We ran RPA+ on HSE06's orbitals on C_i diffusion in orthorhombic Si2N2O (-2 charge state) (remark: this method missed its lab check) and found that its migration barrier (along [0 0 1]) is 2.11 eV.

When a statistically disordered mixed crystal of Zr0.476Ti0.524Te2 (P-3m1, trigonal) is calculated with r2SCAN+rVV10, the mixing energy is 12.6 meV/atom, the interaction parameter is 0.151 eV per shared site, the density is 6.18 g/cm³ and the volume above Vegard's law is 0.1 %.

We ran hybrid DFT (HSE06) on S_O in ordered Hf0.5Zr0.5O2 (P21, monoclinic) (site 2a at 0.43 0.14 0.37) (remark: further charges may be stable) and found that its emission width at 300 K (hole capture at charge -1) is 0.56 eV.

We ran r2SCAN+rVV10 with HSE06 band edges on V_Br in C8H12Br2O4 (P21/c, monoclinic) and found that its unpaired electrons (charge +1) is 0.00, its unpaired electrons (charge 0) is 1 and its unpaired electrons (charge -1) is 0.00.